Simulation summary

r2SCAN+rVV10 predicts that HexSH adsorbed on diamond(100)-(2×1), with one H on each dimer atom (intact molecule, surface coverage 0.99 nm^-2) has a shortest intermolecular-type (nonbonded) H···H distance, adsorbed species to surface of 2.13 Å.
r2SCAN+rVV10 gives SiMe3(NMe2) adsorbed on Si(111), with one CH3 on each top Si atom (intact molecule, surface coverage 0.87 nm^-2) a shortest intermolecular-type (nonbonded) H···H distance, adsorbed species to surface of 2.32 Å.
r2SCAN+rVV10 gives Si2H6 adsorbed on 4H-SiC(0001), with one OH on each top Si atom (coverage 1.02 per nm², intact) (remark: an idealized termination) a shortest intermolecular-type (nonbonded) H···H distance, adsorbed species to surface of 2.22 Å, a largest change in Si–Si bond distance upon adsorption of 0.012 Å and a largest change in d(Si–H) from the free to the adsorbed molecule of -0.001 Å.